| Compound | Space group | Case | Method | Remark | Excess energy per unit surface area vs. the bulk and free H2 molecules [J m⁻²] |
|---|---|---|---|---|---|
| SiGe | Pmma | (100) facet, d_slab = 9.9 Å, hydrogen termination | DFT-LDA | - | 0.198 |
| Sn2SiGe3 | P3m1 | (11-20) facet, d_slab = 8.4 Å, hydrogen termination | DFT-LDA | doubtful: it includes the strain energy of another functional's geometry | 0.171 |
| SiGe3 | R3m | (11-20) facet, d_slab = 6.0 Å, hydrogen termination | DFT (PBE) | - | 0.285 |
| SnGe | R-3m | (0001) surface, 14.1 Å film, hydrogen-capped | DFT (PBE) | doubtful: it includes the strain energy of another functional's geometry | 0.352 |
| Si | Ia-3 | (001) facet, d_slab = 6.7 Å, hydrogen termination | PBE+rVV10L | doubtful: it includes the strain energy of another functional's geometry | 0.222 |
| SiSn | P-6m2 | (0001) facet, d_slab = 14.1 Å, hydrogen termination | DFT (PBE) | - | 0.416 |
| Sn3Ge | P3m1 | (11-20) facet, d_slab = 4.5 Å, hydrogen termination | r2SCAN meta-GGA | - | 0.410 |
| SnSi2Ge3 | I-4m2 | (100) surface, 6.1 Å film, hydrogen-capped | DFT (PBE) | doubtful: it includes the strain energy of another functional's geometry | 0.275 |
| 4H diamond (C) | - | (0001) facet, d_slab = 4.1 Å, hydrogen termination | MACE-MPA-0 (machine-learned potential) | - | -1.646 |
| 3C-SiC | F-43m | (110) surface, 4.6 Å film, hydrogen-capped | DFT (PBE) | - | -0.083 |
| SnSiGe2 | C2/m | (100) surface, 13.7 Å film, hydrogen-capped | DFT-LDA | doubtful: it includes the strain energy of another functional's geometry | 0.179 |
| Si3GeSn2 | Imm2 | (100) surface, 4.2 Å film, hydrogen-capped | RPBE | doubtful: it includes the strain energy of another functional's geometry | 0.229 |
| Ge3Sn | P-3m1 | (10-10) facet, d_slab = 14.4 Å, hydrogen termination | PBE+D3(BJ) | doubtful: it includes the strain energy of another functional's geometry | 0.483 |
| wurtzite SnC | - | (10-10) facet, d_slab = 12.3 Å, hydrogen termination | PW91 | doubtful: it includes the strain energy of another functional's geometry | -0.305 |
| Ge5Si | Imm2 | (010) facet, d_slab = 12.1 Å, hydrogen termination | DFT (PBE) | - | 0.355 |
| Si3Ge2Sn | P3m1 | (11-20) facet, d_slab = 8.1 Å, hydrogen termination | DFT (PBE) | - | 0.139 |
| GeSi3 | R3m | (11-20) facet, d_slab = 9.7 Å, hydrogen termination | DFT (PBEsol) | - | 0.220 |
| Sn | P63/mmc | (0001) facet, d_slab = 23.0 Å, hydrogen termination | MACE-MPA-0 (machine-learned potential) | - | 0.303 |
| Ge | Ia-3 | (110) surface, 7.4 Å film, hydrogen-capped | DFT (PBEsol) | - | 0.413 |
| Sn2GeSi | C2/m | (110) facet, d_slab = 12.2 Å, hydrogen termination | PET-OMAD-S (machine-learned potential) | - | 0.452 |
| Ge7Si | C2/m | (001) facet, d_slab = 8.0 Å, hydrogen termination | PBE+D3 | doubtful: it includes the strain energy of another functional's geometry | 0.465 |
| GeSi5 | Imm2 | (100) facet, d_slab = 7.8 Å, hydrogen termination | DFT (PBEsol) | - | 0.209 |
| Si2GeSn | R3m | (11-20) facet, d_slab = 6.1 Å, hydrogen termination | DFT-LDA | doubtful: it includes the strain energy of another functional's geometry | 0.041 |
| SnSiGe | Cm | (010) facet, d_slab = 4.2 Å, hydrogen termination | PET-MAD-S 1.6 (machine-learned potential) | - | 0.374 |
| GeSi2 | C2/m | (001) facet, d_slab = 10.1 Å, hydrogen termination | DFT (PBE) | - | 0.343 |
| SnSi5 | P3m1 | (11-20) facet, d_slab = 5.9 Å, hydrogen termination | DFT (PBEsol) | - | 0.128 |
| SnGeSi4 | Imm2 | (010) facet, d_slab = 8.0 Å, hydrogen termination | DFT (PBEsol) | - | 0.221 |